{"formula": "Si(100)-(2×1), with one H on each dimer atom, then modified (added HF: 3.4 per nm²)", "case": "recoil ejection of F from the surface, kick along the outward normal to the F atom, which has 1 F-Si bond to the surface and is outermost, 1.18 nm² cell at 0 K", "xc": "r2SCAN molecular dynamics", "remark": "this method missed its lab check on differences between elements' cohesive energies; may be off, as the trajectory didn't conserve energy well; from the kinematics of one elastic head-on hit from behind, so not a sputtering threshold", "minimum incident He ion energy to reach the recoil threshold [eV]": 10.2, "minimum incident Ne ion energy to reach the recoil threshold [eV]": 5.85, "minimum incident Ar ion energy to reach the recoil threshold [eV]": 6.69, "minimum incident Kr ion energy to reach the recoil threshold [eV]": 9.70, "minimum incident Xe ion energy to reach the recoil threshold [eV]": 13.2, "electron energy at which the maximum energy transfer T_max equals the threshold recoil energy [keV]": 48.3}
{"formula": "SiH2I2/NiSi(111) adsorption system (Ni/Si-terminated, 2.6 PF3/nm² preadsorbed)", "case": "1.16 nm² of surface per periodic cell", "xc": "r2SCAN+rVV10//rev-vdW-DF2", "remark": "the same calculation in rev-vdW-DF2 missed its lab check on clean surfaces; it may split as it lands; an adsorbed state may be short-lived", "adsorption energy difference from the bare surface (positive if weaker) [eV]": 0.22}
{"formula": "α-cristobalite SiO2(101) surface with 4.9 single silanol groups per nm²", "case": "band of the O-H stretch of weakly hydrogen-bonded OH bonded to Si (the higher in wavenumber of 2 such; one mode per cell) at the reacting site after the step O-SiMe3* + BCl3 → O-BCl2* + SiMe3Cl (earlier: SiMe3(NMe2) binds at O-H and loses NMe2 as HNMe2), cell covering 1.6 square nanometres", "xc": "rev-vdW-DF2", "remark": "the product may have lower forms", "mean bond distance of the stretching bonds [Å]": 0.972}
{"formula": "Se at the coincidence interface of Cu(111) with bcc Ta(110)", "case": "solute on the most open Cu site, 0.78 nm² per solute atom, 14:10 surface-cell match, 10.2° rotation, Ta strain 3.1% and -2.7%", "xc": "DFT-r2SCAN", "remark": "not checked against measurements; an idealized interface, with no sites tried inside the Ta", "ΔE_seg (bulk Cu substitutional reference, negative = exothermic segregation) [eV]": -0.86}
{"formula": "HfZrO4", "sg": "Pc", "case": "Sr on Hf's site next to a vacancy of O, polar orthorhombic phase, Hf and Zr in alternate (001) planes, charge -1, spin 1/2, on the O site with 2 Hf and 1 Zr at a mean 2.11 Å, about C1 symmetry, nucleus: O with 2 Hf at 2.09 to 2.33 Å and 2 Zr at 2.16 to 2.24 Å, 2.24 Å from the atom with the most spin", "xc": "DFT-HSE06", "¹⁷O Fermi contact term [MHz]": -15.2, "¹⁷O anisotropic hfi parameter (A∥ − a)/2 [MHz]": -4.89, "spin-up minus spin-down electron count in the atom's Voronoi cell [electrons]": 0.080, "integrated s spin density inside the atomic PAW sphere [electrons]": 0.002, "PAW-sphere p spin population of the atom [electrons]": 0.018}
{"formula": "rhombohedral LaAlO3", "sg": "R-3c", "case": "K migration by the interstitial mechanism, path: the lowest for long-range travel, charge +1", "xc": "DFT-HSE06", "remark": "rough, as the host's stress is far from linear; a rival form or path lies close; not checked against measurements", "activation volume for migration (positive when the barrier increases with pressure) [Å^3]": 5.0, "rate of change of the diffusion barrier with equibiaxial tensile strain in the (001) plane [meV/%]": -103, "lower limit over orientations of the slope of hopping barrier versus tensile strain, uniaxial loading along [100] [meV/%]": -233, "upper limit over orientations of the slope of hopping barrier versus tensile strain, uniaxial loading along [100] [meV/%]": 90}
{"formula": "amorphous indium-gallium oxide (3:1 In:Ga)", "case": "In atom (bonded to 5 O; to 6 O without the defect; 2.24 Å from the defect) at an O vacancy holding one H (charge -1; as H on metal; the missing O was bonded to 4 In; nearest metals In at 1.7 Å, In at 2.3 Å, In at 2.4 Å, In at 2.7 Å and In at 3.2 Å)", "xc": "DFT-r2SCAN", "remark": "not checked against measurements; a learned potential made the glass; it may ionize in a larger cell; metals trap two of the electrons, and in HSE06 such forms are almost never as stable as charge +1; without the cell's charged background, about 0.2 eV higher per unit of positive charge; with the core hole its sign may differ", "initial-state In 1s core-level shift (CLS) from the mean In binding energy in the defect-free film [eV]": -0.35, "initial-state chemical shift of the In 1s XPS binding energy from the same atom's defect-free value [eV]": 0.23}
{"formula": "aqueous-phase scission of the Si-O linkage by HF in the Si(CH3)(OH)2-OSiH3 cluster representing a low-κ SiCOH dielectric", "case": "explicit solvation by 6 further H2O, 1 mol dm⁻³ etchant, associative mechanism as an alternative to the lowest route found", "xc": "ωB97M-V/SMD//B3LYP-D4", "remark": "this method missed its lab check", "Gibbs energy of activation at 25 °C taken as the largest increase from the reactants or any preceding minimum [kJ mol⁻¹]": 62.3}
{"formula": "NH2 adsorbed on the (0001) face of ruthenium after preadsorption of 1.9 C5H4CH3 groups per nm²", "case": "1.59 nm² of surface per periodic cell", "xc": "rev-vdW-DF2", "net adsorbate charge (Bader partitioning of the electron density) [e]": -0.37, "adsorption-induced work function change [eV]": -0.16, "highest unscaled harmonic adsorbate frequency ω_max [cm-1]": 3411}
{"formula": "cubic gallium(III) phosphide", "case": "cadmium–oxygen complex (Cd_Ga–O_P), charge -1, spin 1/2, about C3v symmetry, nucleus: Cd with 1 O at 2.43 Å and 3 P at 2.52 Å, part of the defect, 3.49 Å from the atom with the most spin", "xc": "DFT-HSE06", "remark": "this charge is never the stable one; probably depends on the cell's size", "spin-up minus spin-down electron count in the atom's Voronoi cell [electrons]": 0.059, "integrated s spin density inside the atomic PAW sphere [electrons]": 0.009, "PAW-sphere p spin population of the atom [electrons]": 0.017, "d-projected spin magnetization within the atom's PAW sphere [electrons]": -0.002, "f-electron spin density integrated over the atomic PAW sphere [electrons]": 0.001}
{"formula": "OsAl", "sg": "Pm-3m", "case": "vacancy-mediated potassium diffusion, replacing aluminum, with an aluminum-site vacancy as its partner", "xc": "optB86b-vdW on r2SCAN geometries", "remark": "not checked against measurements; in the lowest pair an atom of Os has filled the Al vacancy and left its own site empty", "vacancy–solute binding energy, positive for attraction [eV]": 1.81}
{"formula": "N on O's site in amorphous In-Ga-Zn oxide (In:Ga:Zn = 1:1:4)", "case": "Fermi level at the conduction band minimum, against ½N2 and ½O2", "xc": "DFT-HSE06", "remark": "a learned potential made the glass; not checked against measurements, and a related check on crystals missed", "standard deviation of the formation energy over sites, charge state +1 [eV]": 0.37}
{"formula": "β-gallia", "sg": "C2/m", "case": "nitrogen–sulfur complex (N_O–S_O), charge 0, spin 1/2, on the O site with 3 Ga at a mean 1.91 Å and the O site with 3 Ga at a mean 1.87 Å, about C1 symmetry, nucleus: N with 3 Ga at 1.86 to 1.94 Å, part of the defect and with the most spin", "xc": "DFT-HSE06", "remark": "this charge is never the stable one", "isotropic ¹⁴N hfcc [MHz]": 33.3, "¹⁴N anisotropic hyperfine constant b (A∥ = a + 2b) [MHz]": 40.9, "¹⁴N nuclear quadrupole coupling constant [MHz]": 4.13, "asymmetry parameter η": 0.09, "spin-up minus spin-down electron count in the atom's Voronoi cell [electrons]": 0.870, "integrated s spin density inside the atomic PAW sphere [electrons]": 0.023}
{"formula": "sapphire (aluminium oxide)", "case": "fluorine at an interstitial site (F_i), defect charge +1, conc. 1E20 cm-3, w/o free-carrier scattering, directional avg.", "xc": "r2SCAN + T-matrix and Boltzmann transport", "remark": "this method missed its lab check on dopants that give free carriers; the defect's scattering is probably a little low; may not be converged in the phonon mesh", "κ_L (300 K, boundary MFP 20 nm) [W m-1 K-1]": 11.0, "κ_L (300 K, boundary MFP 100 nm) [W m-1 K-1]": 17.1, "κ_L (300 K, boundary MFP 1000 nm) [W m-1 K-1]": 24.6}
{"formula": "bare (11-20) face of 4H-SiC", "case": "C atom (bonded to 3 H and N; one of 8 alike) of intact adsorbed Hf(NMe2)4, surface coverage 0.93 nm⁻²", "xc": "r2SCAN ΔSCF on r2SCAN+rVV10 geometries", "remark": "not checked against measurements; partly dissociated, with a bond stretched by over 18%", "core-level shift of C 1s, referenced to C bonded to 3 H and N in isolated Hf(NMe2)4, mean of 8 such atoms [eV]": 0.62, "initial-state part of the C 1s shift relative to C bonded to 3 H and N in gaseous Hf(NMe2)4, a mean over 8 such atoms [eV]": 2.09, "C 1s CLS final-state contribution (ref. C bonded to 3 H and N, gaseous Hf(NMe2)4, mean over 8 such atoms) [eV]": -1.47}
{"formula": "interstitial N near the interface of SiO2 on Si3N4", "case": "1.1 Å into the amorphous SiO2 from interface 2, bonded to 1 N + 1 Si at charge +1, bonded to 3 Si at charge -3", "xc": "HISS", "remark": "one site in one model; a metastable level in HSE06; its depth differs with its charge; the same calculation in HSE06 missed its lab check", "trap energy E_T − E_V for the +1/0 transition, with respect to the a-Si3N4 valence band [eV]": 1.14}